[GW (G₀W₀@PBE)] S [P3121]: computed VBM–CBM gap = 4.59 eV [experimental value: S (orthorhombic, Fddd): band gap 2.6 eV]
[GW (G₀W₀@PBE)] trigonal indium gallium aluminum nitride InGaAlN3 [P3m1, no. 156], under biaxial strain of +2.25% in the (0001) plane: computed VBM–CBM gap = 1.41 eV
[r2SCAN+D3(BJ)] wurtzite AlSb: computed VBM–CBM gap = 1.41 eV [experimental value: AlSb (sphalerite, F-43m): band gap 1.58 eV (300 K, indirect)]
[HSE06+D3(BJ)] GeSn2N4 [Pm], at 2 GPa: computed VBM–CBM gap = 1.81 eV